Calculated properties

PBEsol run on 8-formula-unit CaTiO3 perovskite supercell with 1 Sr substituted for Ca and 1 Zr for Ti, single stress-free SQS, space group P1, pseudocubic axes a ≤ b ≤ c, single-domain response at 0 K and constant strain (remark: the same calculation in r2SCAN+rVV10 missed its lab check; the perovskite cell's tilts and polarity may come from its cation order; the cell is polar, so this may be a frozen ferroelectric's response; r2SCAN+rVV10 overestimates undoped CaTiO3's permittivity) finished: lowest principal static k-value = 101, middle eigenvalue of ε_static = 137, largest principal zero-frequency dielectric constant = 168